According to rSCAN, a sheet of CrPS4 has an IP of 6.12 eV.
According to DFT (LDA), a sheet of BP has an IP of 5.40 eV.
According to DFT (LDA), a 2D slab of BiOI (uniaxial ε = +2% along the shortest lattice translation) has an IP of 6.38 eV.
At the DFT-PBE level, a 2D slab of InGaSe$_2$ (uniaxial ε = +1.6% along the shortest lattice translation) (remark: doubtful) shows an IP of 5.82 eV.
According to optB88-vdW, a 2D slab of PbSe has an IP of 4.70 eV.
At the DFT-HSE06 level, a 2D slab of GeSe$_2$ (in-plane strain: +0.8%, biaxial) shows an IP of 6.23 eV.
At the SCAN level, a 2D slab of Sb$_2$Te$_3$ shows an IP of 5.07 eV.
According to DFT-PBEsol, a 2D slab of AlFeP₂S₆ (-1.2% uniaxial strain along a shortest lattice vector) has an IP of 4.42 eV.
According to DFT-r2SCAN, a sheet of Hf3S4Se2 (+1.5% biaxial strain in its plane) (remark: doubtful) has an IP of 6.38 eV.
At the DFT (LDA) level, a 2D slab of In$_3$Al$_2$GaSe$_6$ (ε$_{xx}$ = +2.25%, other strain components zero, x ∥ shortest lattice vector) (remark: doubtful) shows an IP of 6.20 eV.
At the DFT-PBE level, a sheet of InSe (+2% biaxial strain in its plane) shows an IP of 5.84 eV.
According to PBE0@PBE, a sheet of HfZrSn4S12 (+4% uniaxial strain along a shortest lattice vector) has an IP of 7.84 eV.
According to DFT-r2SCAN, a 2D slab of GaTe (in-plane strain: +6%, biaxial) has an IP of 5.45 eV.
According to PW91+SOC, a sheet of InS (on the lattice of InSe) has an IP of 5.71 eV.
According to DFT-PBEsol, a 2D slab of MoS$_2$ (uniaxial ε = +3% along the shortest lattice translation) has an IP of 5.81 eV.
According to revPBE, a 2D slab of PbMnCl$_2$I$_2$ (in-plane strain: +1.2%, biaxial) has an IP of 5.78 eV.
According to vdW-DF, a 2D slab of Hf$_2$TiS$_6$ (in-plane strain: -0.5%, biaxial) has an IP of 6.30 eV.
At the DFT-PBEsol level, a 2D slab of SnSSe (with the lattice vectors of PtSSe) (remark: doubtful) shows an IP of 5.93 eV.
According to DFT (LDA), a sheet of AgSbBr4 has an IP of 6.11 eV.
At the revPBE level, a 2D slab of SnSb$_2$S$_2$Te$_2$ (in-plane strain: +1%, biaxial) (remark: doubtful) shows an IP of 4.47 eV.
At the HSE06@PBE level, a 2D slab of Bi$_2$S$_3$ (with the lattice vectors of Bi$_2$Se$_3$) shows an IP of 6.30 eV.
At the HSEsol level, a 2D slab of GeC shows an IP of 5.36 eV.
According to DFT-HSE06, a sheet of TiSe2 (on the lattice of SnSe2) has an IP of 6.22 eV.
At the DFT-PBEsol level, a 2D slab of Bi$_3$SbSe$_2$Te$_4$ (remark: doubtful) shows an IP of 5.68 eV.
At the DFT-HSE06 level, a 2D slab of Hf$_4$Se$_4$TeS$_3$ (remark: doubtful) shows an IP of 5.93 eV.
At the DFT-PBE level, a 2D slab of WMoS$_4$ (in-plane strain: -1.5%, biaxial) shows an IP of 5.75 eV.
At the DFT-PBEsol level, a sheet of NiTiO2Br2 (remark: doubtful) shows an IP of 5.90 eV.
At the HSE06@PBE level, a 2D slab of AlBAs$_2$ shows an IP of 5.44 eV.
At the DFT-PBE level, a 2D slab of Ga$_3$TeS$_2$ (+1.5% in-plane uniaxial strain perpendicular to the shortest lattice vector) shows an IP of 5.64 eV.
At the DFT-HSE06 level, a sheet of BiSbSeTe2 (+2% biaxial strain in its plane) (remark: doubtful) shows an IP of 5.57 eV.
According to DFT-PBEsol, a 2D slab of BiInSe$_3$ (+3.6% in-plane uniaxial strain perpendicular to the shortest lattice vector) has an IP of 5.73 eV.
At the DFT-PBEsol level, a sheet of WSeTe (remark: doubtful) shows an IP of 5.33 eV.